| Formula | Symmetry | Case | Method | Result |
|---|---|---|---|---|
| Ga<sub>4</sub>AlAs<sub>2</sub>Sb<sub>3</sub> | Cm | neutral Vac<sub>Ga</sub> (next to 2 As and 2 Sb), 30-site supercell, all Δμ = 0 relative to the elemental phases | r²SCAN | formation energy 2.87 eV |
| RbNaMgO<sub>2</sub> | C2/c | (001) face, slab thickness = 6.9 Å | PBEsol | IP 3.65 eV |